First-principles data

The band of the O-H stretch of weakly hydrogen-bonded OH bonded to Si (one mode per cell) at the reacting site after the step O-HfCl3* + Me2NNH2 → O-HfCl2(NHNMe2)* + HCl (earlier: HfCl4 binds at O-H and loses Cl as HCl) on (101)-oriented alpha-cristobalite SiO2 with 4.9 Q3 Si-OH surface sites per nm² (1.6 nm² supercell) was studied in PBEsol (remark: such values missed their lab check in r2SCAN+rVV10; the product may have lower forms), where its ν̃_harm equals 3653 cm⁻¹. Within optB88-vdW//rev-vdW-DF2, the elementary step SiH3N(CH3)2* → N(CH3)2* + SiH3* over the Si termination of NbSi2(10-12) in the presence of preadsorbed niobium (16.9 atoms/nm²) (1.53 nm² surface supercell) (remark: the same calculation in rev-vdW-DF2 missed its lab check on clean surfaces' barriers; the surface itself rearranges; counts from the reactant's rearranged layer; the layer is metastable; only an estimate, as no saddle converged) is found to have a transition-state energy referenced to the vapor-phase reactant of -2.93 eV. V_O with NH added, near the amorphous Al2O3/amorphous SiO2 interface (d_int = 1.2 Å (in a-Al2O3, from interface #1)) was studied in r²SCAN (remark: one site in one model; a nearby site is lower; a lower state of another sort isn't counted; includes a wider rearrangement of the stack; a lower structure may be missing; not checked against measurements), where its energy gained on binding a free NH radical with the Fermi energy at midgap in amorphous Al2O3 equals 5.69 eV. Within PBE0-D3(BJ)//ωB97X-D3(BJ), the product complex of the gas-phase ligand exchange Ir(acac)(cod) + AlCl3 → Ir(cod)Cl + Al(acac)Cl2 (singlet; acac: acetylacetonate, cod: 1,5-cyclooctadiene) (remark: not checked against measurements) is found to have a H_rel (298 K, separated reactants as zero) of -187.7 kJ mol⁻¹.